First-principles data

monoclinic O5Sr2Te in C2/c, #15; DFT-PBE (remark: doubtful); hole effective mass mh* harmonically averaged over directions: 4.236 m₀
monoclinic CdHgS4Zn2 in Cm, #8, -2% biaxial strain in the (100) plane; DFT-PBEsol; hole effective mass mh* harmonically averaged over directions: 0.276 m₀; total energy per atom referenced to zero strain: 6.600 meV per atom; mean in-plane stress (negative in compression): -2.293 GPa
monoclinic magnesium metavanadate in C2/m, #12, -0.8% uniaxial strain along [100]; DFT-PBEsol; hole effective mass mh* harmonically averaged over directions: 3.686 m₀; total energy per atom referenced to zero strain: 0.117 meV per atom; uniaxial stress σ (positive in tension): -0.190 GPa
monoclinic CaO8Ta2Zr in C2, #5, -1.5% biaxial strain in the (100) plane, other dimensions held; DFT-PBEsol; hole effective mass mh* harmonically averaged over directions: 2.027 m₀; total energy per atom referenced to zero strain: 7.568 meV per atom; mean in-plane stress (negative in compression): -6.700 GPa
orthorhombic Al2LaLuO6 in Imm2, #44; DFT (LDA); hole effective mass mh* harmonically averaged over directions: 0.982 m₀
cubic perovskite potassium zinc trifluoride; DFT-PBE (remark: doubtful); hole effective mass mh* harmonically averaged over directions: 1.272 m₀
monoclinic Ge2HfO8Si in C2/m, #12; DFT-r2SCAN; hole effective mass mh* harmonically averaged over directions: 1.613 m₀
GeSiO4 in P21, +1.5% biaxial strain in the (001) plane; DFT-PBE; hole effective mass mh* harmonically averaged over directions: 2.886 m₀
rhombohedral Al2LaO6Y in R32, #155; DFT-r2SCAN (remark: doubtful); hole effective mass mh* harmonically averaged over directions: 1.021 m₀
tetragonal Ge2HfO8Zr in I-4, #82, on the lattice of HfZrSi2O8; PBEsol+U (remark: doubtful); hole effective mass mh* harmonically averaged over directions: 1.387 m₀
monoclinic Al2LiNaO4 in C2/m, #12; revPBE (remark: doubtful); hole effective mass mh* harmonically averaged over directions: 2.495 m₀
YSbI6 in R3; PBE+D3(BJ); hole effective mass mh* harmonically averaged over directions: 1.173 m₀
BaGa2As2 in P21/c, -4.5% biaxial strain in the (010) plane; DFT-PBEsol; hole effective mass mh* harmonically averaged over directions: 0.474 m₀; mean in-plane stress (negative in compression): -4.775 GPa
monoclinic Al2As4BIn in Pm, #6, -2.4% uniaxial strain along [100], other dimensions held; DFT (LDA) (remark: doubtful); hole effective mass mh* harmonically averaged over directions: 0.178 m₀
α-sodium aluminum dioxide in R-3m, #166, +0.5% uniaxial strain along [1-100]; revPBE (remark: doubtful); hole effective mass mh* harmonically averaged over directions: 2.347 m₀
rhombohedral ordered Ba0.5Sr0.5F2 in R-3m, #166; optB88-vdW (remark: doubtful); hole effective mass mh* harmonically averaged over directions: 3.863 m₀